Computed values

NiMnO2F2 (P2/c, no. 13)
functional: r2SCAN+U
largest atomic moment: 2.51 μB
magnetisation: 0.00 T
lead of parallel spins over the best other order: -18 meV per magnetic atom

Sc2HfN (P6_3/mmc, no. 194)
functional: DFT-r2SCAN
largest atomic moment: 0.12 μB
magnetisation: 0.00 T
size of the spin polarisation at Fermi level: 0.00 %
lead of parallel spins over the best other order: -15 meV per magnetic atom

CaLuMn4Si4 (P4/mmm, no. 123)
functional: DFT-r2SCAN
largest atomic moment: 3.25 μB
magnetisation: 0.00 T
size of the spin polarisation at Fermi level: 0.00 %
lead of parallel spins over the best other order: -69 meV per magnetic atom

monoclinic Gd2O3 (C2/m)
functional: DFT-r2SCAN
largest atomic moment: 6.85 μB
magnetisation: 0.00 T
lead of parallel spins over the best other order: -5 meV per magnetic atom